Pd6AgGa (P4/mmm); r²SCAN; interband contribution to ε_2 at 0.5 eV 79; interband contribution to ε_2 at 0.75 eV 46; interband contribution to ε_2 at 1 eV 32; interband contribution to ε_2 at 1.25 eV 24; interband contribution to ε_2 at 1.5 eV 21; interband contribution to ε_2 at 2 eV 17
CaZr2Pt2 (I4/mmm); r²SCAN; plasma energy 3.37 eV; rms Fermi velocity ⟨v_F²⟩^(1/2) 4.76 ×10⁵ m/s; bulk resistivity × electron mean free path 21.7 ×10⁻¹⁶ Ω m²; smallest intraband plasma frequency 3.02 eV; maximum plasma frequency 3.99 eV; electrical resistivity times electron mean free path (ρ·λ) for transport along the best axis 15.1 ×10⁻¹⁶ Ω m²